DFT results

transition-state theory on rev-vdW-DF2//r2SCAN+rVV10 predicts that H2 adsorbed on amorphous Si3N4 with 4.3 NH2 and 4.3 NH per nm², carrying the product of Ru(chd)(CO)3 → Ru(chd)(CO)2* + CO (1.16 nm² cell) (remark: not checked against measurements; one patch of a glass that a learned potential made; the slab has a lower form) has an Arrhenius E_a for molecular desorption at 250 °C of 0.09 eV, a log10 k_des (k_des in s⁻¹) for desorption of the intact molecule at 150 °C of 12.1, a log10 k_des (k_des in s⁻¹) for desorption of the intact molecule at 250 °C of 12.3, a log10 k_des (k_des in s⁻¹) for desorption of the intact molecule at 350 °C of 12.4 and a log10 k_des (k_des in s⁻¹) for desorption of the intact molecule at 450 °C of 12.5.